Computed values

| Formula | Space group | System | Theory | Remark | Result |
|---|---|---|---|---|---|
| tetragonal HfO₂ | - | Ta_{Hf}, +0.5% biaxial strain in the (001) plane, 1/8 doping | PBEsol | - | total spin moment ms of the cell 1 μ_B; largest single-site spin moment (m_max) 0.658 μ_B |
| BaTiO3 | Pm | neutral Ba vacancy, under -1% of biaxial strain in the (001) plane, 30-atom cell | PBEsol | doubtful: the moment doesn't fit the electron count, so bands are partly filled on this k-mesh | total spin moment ms of the cell 1.426 μ_B; largest single-site spin moment (m_max) 0.143 μ_B |
| LiNbO₂ | P6₃/mmc | Ti_{Nb}, +1% biaxial strain in the (0001) plane, 1/8 doping | PBEsol | doubtful | total spin moment ms of the cell 0.116 μ_B; largest single-site spin moment (m_max) 0.062 μ_B |
| rokühnite (H₄FeO₂Cl₂) | - | N_{O}, doped with 12.5% nitrogen | PBE | - | total spin moment ms of the cell 17 μ_B; largest single-site spin moment (m_max) 3.696 μ_B |
| α-CuAlCl₄ | - | Hg_{Al}, 1-in-4 replacement | LDA | - | total spin moment ms of the cell 1 μ_B; largest single-site spin moment (m_max) 0.179 μ_B |
| CdMgS₂ | P3m1 | neutral V_{Cd}, 36 atoms per supercell | PBE | - | total spin moment ms of the cell 1.984 μ_B; largest single-site spin moment (m_max) 0.239 μ_B |
| CdInAlO₄ | R3m | neutral V_{In}, 28 atoms per supercell | PBEsol | - | total spin moment ms of the cell 2.999 μ_B; largest single-site spin moment (m_max) 0.349 μ_B |
| In₂CS | R3m | Ge_{In} (4-fold site), 1-in-14 replacement | PBEsol | doubtful | total spin moment ms of the cell 0.913 μ_B |
| MnBi₂Se₂Te₂ | P1 | S_{Se} (next to 3 Bi), 1-in-8 replacement | PBE+D3(BJ) | - | total spin moment ms of the cell 0.000 μ_B; largest single-site spin moment (m_max) 4.149 μ_B |
| reidite (ZrSiO4) | I41/a | Nb substituting for Zr, 1 in 4 | PBE | - | total spin moment ms of the cell 0.999 μ_B; largest single-site spin moment (m_max) 0.779 μ_B |
| BaSrPI | R3m | neutral V_{Ba}, 28 atoms per supercell | PBEsol | - | total spin moment ms of the cell 2 μ_B; largest single-site spin moment (m_max) 0.168 μ_B |
| Mg₂Zn₃O₅ | Imm2 | N_{O} (site 3 of 3), doped with 10% nitrogen | r2SCAN | - | total spin moment ms of the cell 0.999 μ_B; largest single-site spin moment (m_max) 0.542 μ_B |
| beta-Si3N4 | P63/m | Se substituting for N (site 1 of 2), 1 in 16 | PBE | doubtful | total spin moment ms of the cell 0.944 μ_B |
| Sr₂HfTiO₆ | I4/m | N_{O} (6-fold site), doped with 16.7% nitrogen | SCAN | - | total spin moment ms of the cell 1 μ_B; largest single-site spin moment (m_max) 0.563 μ_B |
| MgSiO₃ | R3c | neutral V_{Si}, 40 atoms per supercell | PBE+D3(BJ) | - | total spin moment ms of the cell 4.001 μ_B; largest single-site spin moment (m_max) 0.400 μ_B |
| wurtzite AlP | - | Ge_{P}, 1-in-18 replacement | LDA | doubtful | total spin moment ms of the cell 0.487 μ_B; largest single-site spin moment (m_max) 0.096 μ_B |
| TiS₃ | P2₁/m | Cl_{S} (site 3 of 3), 4.17% Cl doping, +0.75% biaxial strain in the (001) plane | PBE+D3(BJ) | doubtful | total spin moment ms of the cell 0.333 μ_B; largest single-site spin moment (m_max) 0.084 μ_B |
| Cs₂PtCl₆ | Fm-3m | neutral V_{Cs}, 36 atoms per supercell | PBE | - | total spin moment ms of the cell 0.999 μ_B; largest single-site spin moment (m_max) 0.091 μ_B |
| SnSi₄C₅ | R3m | N_{C} (site 3 of 5), doped with 20% nitrogen | r2SCAN | doubtful | total spin moment ms of the cell 0.235 μ_B; largest single-site spin moment (m_max) 0.061 μ_B |
| scheelite HfGeO₄ | - | Al_{Ge}, doped with 25% aluminum | TPSS | - | total spin moment ms of the cell 1 μ_B; largest single-site spin moment (m_max) 0.108 μ_B |
| LiYS₂ | R-3m | Ti_{Y}, doped with 14.3% titanium | PBE | - | total spin moment ms of the cell 1.001 μ_B; largest single-site spin moment (m_max) 0.729 μ_B |
| In₃GaAs₄ | P-43m | Fe_{Ga}, 1-in-4 replacement | PBE | doubtful: the moment doesn't fit the electron count, so bands are partly filled on this k-mesh | total spin moment ms of the cell 4.776 μ_B; largest single-site spin moment (m_max) 3.252 μ_B |
| B-Ta₂O₅ | C2/c | neutral V_{Ta}, 28 atoms per supercell | TPSS | - | total spin moment ms of the cell 1 μ_B; largest single-site spin moment (m_max) 0.351 μ_B |
| InAl5N6 | P3m1 | Ge substituting for Al (site 1 of 5), 20% Ge | PBEsol | doubtful | total spin moment ms of the cell 0.086 μ_B; largest single-site spin moment (m_max) 0.016 μ_B |
| KAgGeF6 | F-43m | Sb substituting for Ge, 1 in 4 | PBEsol | - | total spin moment ms of the cell 0.945 μ_B; largest single-site spin moment (m_max) 0.206 μ_B |
| SnGe₂Si₃N₈ | Pm | C_{N} (site 2 of 8), doped with 12.5% carbon | PBE | doubtful | total spin moment ms of the cell 0.208 μ_B; largest single-site spin moment (m_max) 0.072 μ_B |
| InGaSe₂ | P-3m1 | neutral Hᵢ, 32 atoms per supercell | LDA | doubtful | total spin moment ms of the cell 0.001 μ_B; largest single-site spin moment (m_max) 0.000 μ_B |
| ScSi₂TaO₈ | I-4m2 | neutral Sc_{Ta}, 48 atoms per supercell | PBE | doubtful: the moment doesn't fit the electron count, so bands are partly filled on this k-mesh | total spin moment ms of the cell 1.86 μ_B; largest single-site spin moment (m_max) 0.125 μ_B |
| cubic CsO₄Cl | - | neutral V_{Cs}, 24 atoms per supercell | PW91 | - | total spin moment ms of the cell 0.998 μ_B; largest single-site spin moment (m_max) 0.050 μ_B |
| NiPtF6 | R-3 | neutral H interstitial, 32-atom cell | PBEsol | - | total spin moment ms of the cell 7 μ_B; largest single-site spin moment (m_max) 1.618 μ_B |
| Li2TaNbO6 | R-3 | Hf substituting for Nb, 1 in 4 | PBE | doubtful: the moment doesn't fit the electron count, so bands are partly filled on this k-mesh | total spin moment ms of the cell 0.543 μ_B; largest single-site spin moment (m_max) 0.026 μ_B |
| ZrTi₃O₈ | C222 | neutral Hᵢ, 36 atoms per supercell | r2SCAN | doubtful | total spin moment ms of the cell 0.481 μ_B; largest single-site spin moment (m_max) 0.084 μ_B |